Calculations on the (01-14) facet of Be2Ti4C5 in P-3m1 with DFT (r2SCAN) yield a γ_surf of 1.90 J/m².
With DFT (r2SCAN), we obtain for the (100) facet of ReTl3O6 in P-1 a γ_surf of 0.14 J/m².
With DFT (r2SCAN), we obtain for the (10-10) facet of Ti3Al2Si2O13 in P31m a γ_surf of 1.46 J/m².
Calculations on the (131) facet of BeTi3B4C in Amm2 with DFT (r2SCAN) yield a γ_surf of 2.95 J/m².
With DFT (r2SCAN), we obtain for the (2-1-13) surface of GeO in R3 a γ_surf of 0.35 J/m².
Calculations on the (110) facet of AlScMg12Li2O16 in P4/mmm with r²SCAN+rVV10 yield a γ_surf of 1.23 J/m².
Calculations on the (110) facet of (C2H6)(CH4)(HCl)2(PCl2F) in P1 with r²SCAN+rVV10 (remark: perhaps lowered by a distortion) yield a γ_surf of 0.09 J/m².
With DFT (r2SCAN), we obtain for the (10-11) facet of ZnMo2TiC2 in P6_3/mmc a γ_surf of 2.30 J/m².
Calculations on the (11-20) surface of AcGaO3 in R-3c with DFT (r2SCAN) yield a γ_surf of 1.27 J/m².
With DFT (r2SCAN), we obtain for the (116) facet of CoFe5B2 in I-4m2 a γ_surf of 2.68 J/m².
With DFT (r2SCAN), we obtain for the (0001) surface of MgBeMn2Ga4Mo3O16 in P3m1 (remark: may be polar) a γ_surf of 1.16 J/m².
Calculations on the (111) facet of Rh2MnO4 in Fd-3m with DFT (r2SCAN) yield a γ_surf of 1.54 J/m².
Calculations on the (121) surface of HgGa2GeAs4 in I-4 with DFT (r2SCAN) yield a γ_surf of 0.55 J/m².
Calculations on the (100) surface of MgAl3 in Pm-3m with DFT (r2SCAN) yield a γ_surf of 0.96 J/m².
Calculations on the (310) facet of Mn7Co2N9 in C2/m with DFT (r2SCAN) yield a γ_surf of 0.99 J/m².
Calculations on the (001) facet of InCo2P in Pmmn (spin polarization neglected) with DFT (PBEsol) yield a γ_surf of 1.29 J/m².
Calculations on the (110) facet of Cu5S2Cl3 in C2 with DFT (r2SCAN) (remark: perhaps lowered by a distortion) yield a γ_surf of 0.26 J/m².
Calculations on the (301) facet of AlBi12O20 in I23 with DFT (r2SCAN) (remark: perhaps lowered by a distortion) yield a γ_surf of 0.43 J/m².
With DFT (r2SCAN), we obtain for the (10-12) surface of Sc2SiBSe in P63/mmc a γ_surf of 1.20 J/m².
With r²SCAN+rVV10, we obtain for the (116) facet of BiAl2InSb2 in I-4m2 a γ_surf of 0.62 J/m².
Calculations on the (010) facet of Mg2PbO4 in Pbam with DFT (r2SCAN) yield a γ_surf of 1.02 J/m².
With DFT (r2SCAN), we obtain for the (102) facet of PtRu in P4/nmm a γ_surf of 2.22 J/m².
With r²SCAN+rVV10, we obtain for the (010) facet of BF6P in P2_12_12_1 (remark: perhaps lowered by a distortion) a γ_surf of 0.09 J/m².
With DFT (PBEsol), we obtain for the (311) facet of Tc2MoSi in P4/mmm a γ_surf of 2.73 J/m².
Calculations on the (100) facet of Sr4Sb2Se in I-42d with r²SCAN+rVV10 (remark: may be polar) yield a γ_surf of 0.88 J/m².
Calculations on the (100) facet of Pd2BaO3 in I4_1/amd with DFT (r2SCAN) yield a γ_surf of 1.14 J/m².
Calculations on the (010) facet of wolframite-type NbFeO4 with r²SCAN+U yield a γ_surf of 0.86 J/m².
With DFT (r2SCAN), we obtain for the (11-20) surface of TiW3 in R-3m a γ_surf of 3.05 J/m².
Calculations on the (120) facet of HfZnN2 in Pna2_1 with DFT (r2SCAN) yield a γ_surf of 1.83 J/m².
Calculations on the (001) facet of In2Au2Pd5 in Cmcm with DFT (r2SCAN) yield a γ_surf of 1.29 J/m².
With DFT (r2SCAN), we obtain for the (101) facet of Sc3C4 in I4/m a γ_surf of 1.96 J/m².
Calculations on the (010) surface of ScGaTi2TaSbO12 in Cm with DFT (r2SCAN) yield a γ_surf of 0.92 J/m².